DFT results

With r2SCAN+rVV10, we obtain for amorphous Sb<sub>56</sub>Te<sub>44</sub> (remark: a learned potential made the glass) a density (d) of 5.978 g/cc, a tensile modulus of 23.4 GPa, an average coordination number Z of 2.78, a mean bond length ⟨d⟩ of 2.902 Å and a formation energy per atom of 0.0426 eV atom⁻¹. Calculations on amorphous Hf89Sr11 oxide with DFT-r2SCAN (remark: a learned potential made the glass) yield a static k value of 17.4. Calculations on amorphous Sb<sub>30</sub>Te<sub>70</sub> with r2SCAN+rVV10 (remark: a learned potential made the glass) yield a density (d) of 5.888 g/cc, a tensile modulus of 20.9 GPa and a formation energy per atom of 0.0226 eV atom⁻¹. Calculations on amorphous 54.7Ta<sub>2</sub>O<sub>5</sub>-26.4Al<sub>2</sub>O<sub>3</sub>-7.5Bi<sub>2</sub>O<sub>3</sub>-11.3TiO<sub>2</sub> (mol%) with r2SCAN+rVV10 (remark: a learned potential made the glass) yield a density (d) of 6.645 g/cc, a tensile modulus of 102 GPa, an average number of nearest neighbors per cation of 5.39, a mean bond length ⟨d⟩ of 1.956 Å and a formation energy per atom of -2.98 eV atom⁻¹. Calculations on amorphous Si44Y28Mg20Ti8 oxynitride with 36% N with DFT-r2SCAN (remark: a learned potential made the glass) yield a theoretical band gap including tail states of 2.42 eV. Calculations on amorphous 89Ta<sub>2</sub>O<sub>5</sub>-11Sc<sub>2</sub>O<sub>3</sub> (mol%) with DFT-r2SCAN (remark: a learned potential made the glass) yield a static k value of 18.5. With DFT-HSE06, we obtain for amorphous Sb<sub>18</sub>As<sub>13</sub>Te<sub>56.6</sub>Se<sub>12.4</sub> (remark: a learned potential made the glass) a theoretical E<sub>g</sub> (without band tails) of 1.24 eV. With DFT-r2SCAN, we obtain for amorphous B53Mg47 oxide (remark: a learned potential made the glass) a static k value of 7.35. With r2SCAN+rVV10, we obtain for amorphous Sb27Ge7Te66 (remark: a learned potential made the glass) a density (d) of 5.782 g/cc, a tensile modulus of 19.8 GPa, an average coordination number Z of 2.66, a mean bond length ⟨d⟩ of 2.864 Å and a formation energy per atom of 0.0245 eV atom⁻¹. With r2SCAN+rVV10, we obtain for amorphous Si<sub>40</sub>C<sub>5</sub>N<sub>55</sub> (2.630 g/cc) (remark: a learned potential made the glass) a tensile modulus of 206 GPa, an average coordination number Z of 3.34, a mean bond length ⟨d⟩ of 1.751 Å, a formation energy per atom of -0.824 eV atom⁻¹ and a hydrostatic stress (compression positive) of -7.5 GPa. With r2SCAN+rVV10, we obtain for amorphous Ge29Te37Se28S6 (remark: a learned potential made the glass) a density (d) of 4.755 g/cc, a tensile modulus of 20.0 GPa, an average coordination number Z of 2.61, a mean bond length ⟨d⟩ of 2.512 Å and a formation energy per atom of -0.0772 eV atom⁻¹. Calculations on amorphous Sb<sub>30</sub>In<sub>7</sub>Te<sub>63</sub> with r2SCAN+rVV10 (remark: a learned potential made the glass) yield a density (d) of 5.812 g/cc, a tensile modulus of 20.8 GPa, an average coordination number Z of 2.71, a mean bond length ⟨d⟩ of 2.878 Å and a formation energy per atom of -0.0475 eV atom⁻¹.